DFT results

LaPdAuGe$_{2}$ (lanthanum palladium gold germanide) (P4/nmm), (100) slab, film thickness 4.4 Å / r2SCAN / DOS near E$_{F}$ (about ±0.2 eV): 0.644 states/eV per atom
MnAl, (100) film, about 8 Å thick (on the ordered crystal's own axes) / MS-PBEl / DOS near E$_{F}$ (about ±0.2 eV): 0.577 states/eV per atom / spin polarization near the Fermi level: -32.66 % / maximum local spin moment: 3.132 Bohr magnetons